First-principles data

H interstitial in amorphous In-Si-Zn-O (In:Si:Zn = 3:1:2), 145-atom supercell, sample 3
functional: DD-PBE0
remark: a learned potential made the glass; the activation energy is too high, to judge by measurements on In-Ga-Zn oxides
macroscopic migration barrier, highest saddle on the easiest long-range path minus deepest-site energy, q = +1: 1.08 eV

H interstitial in amorphous In-Ga-Sn-O (In:Ga:Sn = 4:1:1), 155-atom supercell, sample 5
functional: HSE06 (relaxed in HSE06)
remark: a learned potential made the glass; the activation energy is too high, to judge by measurements on In-Ga-Zn oxides
macroscopic migration barrier, highest saddle on the easiest long-range path minus deepest-site energy, q = +1: 1.44 eV

interstitial hydrogen in amorphous gallium zinc oxide (Ga:Zn = 1:1), 162-atom supercell, sample 5
functional: HSE06 (relaxed in HSE06)
remark: a learned potential made the glass; the activation energy is too high, to judge by measurements
macroscopic migration barrier, highest saddle on the easiest long-range path minus deepest-site energy, q = +1: 1.03 eV